DFT results

Ce2USe3S3 [#189]; r²SCAN; Fermi-level DOS including spin-orbit effects 0.99 per eV per atom